Calculated properties

With DFT-PBEsol, we obtain for a thin film exposing the (0001) face of intermetallic Pd3Cu (about 9 Å thick) a N(E) within ~0.2 eV of EF of 1.251 states/eV per atom.

Calculations on the intermetallic TiPdNiAu (100) surface (space group I-4m2, tetragonal) (11.5 Å film) with r²SCAN+rVV10 yield a N(E) within ~0.2 eV of EF of 0.640 states/eV per atom.

Calculations on the ordered SrMg0.5Zn0.5 (110) surface (space group P4/mmm, tetragonal) (13.7 Å film) with r²SCAN+SOC yield a N(E) within ~0.2 eV of EF of 0.826 states/eV per atom.

With r²SCAN+SOC, we obtain for intermetallic LaPdAg2In4 (space group R-3m, rhombohedral) a N(E) within ~0.2 eV of EF of 0.417 states/eV per atom.

With DFT-HSE06, we obtain for the (10-10) surface of Ti3Co2Ga3 (space group P-62m) (5.7 Å film) a N(E) within ~0.2 eV of EF of 0.484 states/eV per atom.

Calculations on the (100) surface plane of CsAgBiCl6 (cesium silver bismuth chloride) (space group C2, monoclinic) (3.6 Å film) with r²SCAN+rVV10 (remark: doubtful: the average over energy may be far from the value at the Fermi level itself, and can even change the other way) yield a N(E) within ~0.2 eV of EF of 0.626 states/eV per atom.

Calculations on the (11-20) surface of TiTaCN (space group R3m) (7.7 Å film) with optB88-vdW (remark: doubtful) yield a N(E) within ~0.2 eV of EF of 0.446 states/eV per atom.

Calculations on the Cu2GeSeTe2 (100) surface (space group Imm2, orthorhombic) (8.5 Å film) with DFT-r2SCAN (remark: doubtful) yield a N(E) within ~0.2 eV of EF of 0.350 states/eV per atom.